[revPBE] Hf₂Ti₂S₄TeSe₃, nanosheet, -1.5% uniaxial strain along the shortest lattice vector (remark: doubtful): E_vac − E_VBM = 5.28 eV
[DFT (PBEsol)] WSe2, sheet: E_vac − E_VBM = 5.14 eV
[hybrid DFT (HSE06)] GeBi₂Se₄, nanosheet (remark: doubtful): E_vac − E_VBM = 5.99 eV
[hybrid DFT (HSE06)] CdSb₂SnS₆, nanosheet: E_vac − E_VBM = 6.09 eV
[HSE06@PBE] PtSSe, nanosheet, strained +1.2% along both in-plane axes (remark: doubtful): E_vac − E_VBM = 6.58 eV
[DFT (PBE)] VSSe, nanosheet, strained +1% along both in-plane axes (remark: doubtful): E_vac − E_VBM = 5.83 eV
[DFT (PBEsol)] arsenic, nanosheet, uniaxial strain εyy = +3%, y in-plane and ⊥ shortest lattice vector: E_vac − E_VBM = 4.23 eV
[DFT (PBE)] ordered HfS₀.₅Se₁.₅, nanosheet: E_vac − E_VBM = 5.68 eV